Simulation summary

## Si₀.₅Ge₀.₅(100) with 3.3 O atoms per nm² adsorbed onto its 2×1 phase of doubly Cl-occupied dimers (one Cl on each atom), 1.23 nm² slab cell
r2SCAN+rVV10 results
remark: a rebuilt layer, which a real surface needn't reach; one random arrangement of the alloy
broken backbonds per supercell: 4

## initially bare Al(110), after adsorbing 2.2 F per nm², 0.90 nm² cell
r2SCAN+rVV10 results
broken backbonds per supercell: 0.0

## initially bare β-Si3N4(10-10), after adsorbing 9.1 Cl per nm², 1.32 nm² cell
r2SCAN+rVV10 results
remark: a rebuilt layer, which a real surface needn't reach
broken backbonds per supercell: 3

## initially bare amorphous InGaZnO4, after adsorbing 7.7 HCl per nm², 1.16 nm² cell
r2SCAN+rVV10 results
remark: a rebuilt layer, which a real surface needn't reach; one patch of a glass that a learned potential made
broken backbonds per supercell: 16

## hydroxylated monoclinic ZrO2(-111), with 4.5 bridging OH per nm², after adsorbing 3.0 HF per nm², 1.33 nm² cell
r2SCAN+rVV10 results
remark: a rebuilt layer, which a real surface needn't reach
broken backbonds per supercell: 3

## surface-fluorinated rutile-type SnO₂(110) with initial F densities of 4.7 nm⁻² (terminal) and 4.7 nm⁻² (bridging), after HF adsorption to 1.6 nm⁻², 1.29 nm² slab cell
r2SCAN+rVV10 results
remark: sensitive to the slab's thickness
broken backbonds per supercell: 0.0

## GaN(0001) with 75% of the surface Ga atoms terminated by OH and 25% by H₂O, after adsorption of 5.7 HF/nm², 1.05 nm² slab cell
r2SCAN+rVV10 results
remark: a rebuilt layer, which a real surface needn't reach; the polar slab has an unscreened field; the starting surface has a lower form
broken backbonds per supercell: 4

## bare m-HfO₂(001) + 5.7 HCl(ads)/nm² in a rearranged geometry, 1.05 nm² slab cell
r2SCAN+rVV10 results
remark: a rebuilt layer, which a real surface needn't reach
broken backbonds per supercell: 2

## N adsorbed on clean NiAl(110), coverage 13.0 nm⁻², 0.92 nm² slab cell
r2SCAN+rVV10 results
remark: a rebuilt layer, which a real surface needn't reach
broken backbonds per supercell: 51

## F/Ir(111) with 3.9 F atoms nm⁻² adsorbed on the originally clean surface, 0.76 nm² slab cell
r2SCAN+rVV10 results
broken backbonds per supercell: 0.0

## AlN(10-10), with one F on each top Al and one H on each top N, after replacing 3.2 N per nm² by 3 F each, 0.93 nm² slab cell
r2SCAN+rVV10 results
remark: a rebuilt layer, which a real surface needn't reach
broken backbonds per supercell: 6

## bixbyite-type In₂O₃(111) prehydroxylated with 3.4 OH/nm² in bridge sites, after uptake of 4.5 HCl/nm², 1.78 nm² slab cell
r2SCAN+rVV10 results
remark: a rebuilt layer, which a real surface needn't reach
broken backbonds per supercell: 3

## hydroxylated anatase-phase TiO₂(001), 4.7 terminal OH per nm², after adsorbing 1.6 HCl per nm², 1.28 nm² slab cell
r2SCAN+rVV10 results
broken backbonds per supercell: 0.0

## initially bare Si(100), with buckled dimers (p(2×2)), after adsorbing 1.7 HBr per nm², 1.18 nm² cell
r2SCAN+rVV10 results
broken backbonds per supercell: 0.0

## initially pristine α-Al₂O₃(0001) with HCl adsorbed at 2.9 nm⁻², 1.37 nm² slab cell
r2SCAN+rVV10 results
broken backbonds per supercell: 0.0

## initially clean w-ZnO(10-10) with 1.5 × 10¹⁴ adsorbed H atoms/cm², 1.34 nm² slab cell
r2SCAN+rVV10 results
broken backbonds per supercell: 0.0